the reaction SiHCl3* → SiHCl2* + Cl* on Si-terminated CoSi2(111) precovered with 2.7 Me-amd per nm² (1.49 nm² cell, Me-amd: N,N'-dimethylacetamidinate) was studied in rev-vdW-DF2 (remark: the layer has a lower arrangement that the search missed; the barrier may be too low, as DFT didn't follow the whole path), where its Si-Cl distance in the transition state (breaking bond) equals 2.54 Å, its magnitude of the transition state's imaginary frequency (rigid slab) equals 171 cm-1, its net Bader charge on the adsorbate in the transition state equals -0.75 e and its zero-point correction to the forward barrier equals -0.08 eV. Within rev-vdW-DF2, the decomposition of adsorbed SiClF to adsorbed SiF and adsorbed Cl on silicon-terminated HfSi(210) (indexed with b < c < a) is found to have a Si-Cl distance in the transition state (breaking bond) of 2.79 Å, a magnitude of the transition state's imaginary frequency (rigid slab) of 71 cm-1, a net Bader charge on the adsorbate in the transition state of -0.73 e and a zero-point correction to the forward barrier of -0.01 eV. the reaction SiH2Cl2* → SiH2Cl* + Cl* on Si-terminated Mo3Si(110) precovered with 3.7 PF3 per nm² (1.35 nm² cell) was studied in rev-vdW-DF2 (remark: the layer rearranges into a higher form than its reference, and a lower one may exist), where its Si-Cl distance in the transition state (breaking bond) equals 3.49 Å, its magnitude of the transition state's imaginary frequency (rigid slab) equals 23 cm-1, its net Bader charge on the adsorbate in the transition state equals -0.86 e and its zero-point correction to the forward barrier equals -0.02 eV. Within rev-vdW-DF2, SiH3Cl(ads) → SiH3(ads) + Cl(ads) on Si-terminated NbSi2(10-12) at an Cl precoverage of 9.1 nm⁻² (1.53 nm² cell) (remark: the layer has a lower arrangement that the search missed; the barrier may be too high, as the path starts above the reactants' lowest state; the surface itself rearranges; counts from the reactant's rearranged layer; the top may be too high, as its layer is in a higher form than the reactant's; the search may have missed a lower arrangement of the layer; may include a further rebuilding of the surface) is found to have a Si-Cl distance in the transition state (breaking bond) of 2.39 Å, a magnitude of the transition state's imaginary frequency (rigid slab) of 183 cm-1, a net Bader charge on the adsorbate in the transition state of -0.10 e and a zero-point correction to the forward barrier of -0.01 eV. the reaction Si2Cl6* → SiCl2SiCl3* + Cl* on Si-terminated IrSi(011) (axes b < a < c) precovered with 3.8 PF3 per nm² (1.57 nm² cell) was studied in rev-vdW-DF2 (remark: the saddle has no imaginary mode on a rigid slab; the saddle is mainly another motion than the bond's breaking), where its Si-Cl distance in the transition state (breaking bond) equals 3.09 Å, its net Bader charge on the adsorbate in the transition state equals -0.69 e and its zero-point correction to the forward barrier equals -0.03 eV. the reaction SiH2Cl2* → SiH2Cl* + Cl* on Si-terminated MnP-type RhSi(011) (axes b < a < c) precovered with 4.4 CH2CHCH2 per nm² (1.58 nm² cell) was studied in rev-vdW-DF2 (remark: the barrier may be too high, as the path starts above the reactants' lowest state; the layer rearranges into a higher form than its reference, and a lower one may exist), where its Si-Cl distance in the transition state (breaking bond) equals 2.22 Å, its magnitude of the transition state's imaginary frequency (rigid slab) equals 234 cm-1, its net Bader charge on the adsorbate in the transition state equals -0.27 e and its zero-point correction to the forward barrier equals -0.03 eV.